| crystal | case | functional | Cr-L bond length in the reactant (L = leaving ligand, bound through O) [angstrom] | cumulative Wiberg-Mayer bond order of the leaving ligand to the remaining fragment | inverse compliance constant of the breaking bond [N/m] | total Bader charge of the departing ligand in the reactant complex [e] | vertical bond dissociation energy, electronic energy only [kJ/mol] |
|---|---|---|---|---|---|---|---|
| gas-phase reaction Cr(CO)5(thf) → Cr(CO)5 + THF | thf: tetrahydrofuran | PBE0-D3(BJ) | 2.174 | 0.20 | 89 | 0.06 | 107 |